First-principles data

a (130)-oriented Hf3CuO surface [Cmcm, #63] was studied in r²SCAN, where its r2SCAN molecular adsorption energy of N2 equals -2.98 eV.
a (011)-oriented HfZrO surface [P2_1/c, #14] was studied in r²SCAN, where its r2SCAN molecular adsorption energy of N2 equals -3.18 eV.
a (112)-oriented MoFe2B4 surface [Immm, #71] was studied in r²SCAN, where its r2SCAN molecular adsorption energy of N2 equals -0.55 eV.
a (110)-oriented Cr3MnAl2 surface [P4mm, #99] was studied in r²SCAN, where its r2SCAN molecular adsorption energy of N2 equals -0.42 eV.